First-principles data

1. Au$_{3}$InAl (010) (space group P2$_{1}$/m), 6.4 Å film: GGA-PBEsol specific surface energy 0.93 J m⁻²
2. AuFeF6 (space group P-1): PBEsol+DMFT largest long-lived d-shell local moment in the paramagnetic state 4.756 μ_B, largest instantaneous d-shell magnetic moment 4.780 μ_B
3. Br4Cl2RuTl2(001) (space group C2/m), 5.8 Å film: r²SCAN conduction band minimum below the vacuum level 5.90 eV
4. MgTiCuIn (110) (space group P4mm), 6.4 Å film: r²SCAN specific surface energy 1.18 J m⁻²